Simulation summary

[PET-OMat-S (machine-learned potential)] orthorhombic cobalt phosphosulfide (Pmn21), ε_[100] = +1%, uniaxial: lowest zone-center optical phonon frequency (negative if imaginary) = 187.8 cm⁻¹